Calculated properties

the reaction CO* → C* + O* on Mo(110) precovered with 2.3 acac per nm², 1.75 nm² cell, acac: acetylacetonate
functional: RPBE//rev-vdW-DF2
remark: the layer has a lower arrangement that the search missed; the clean surface's cell may differ in width
transition-state energy relative to that on the clean surface, both referenced to the gas phase: 0.09 eV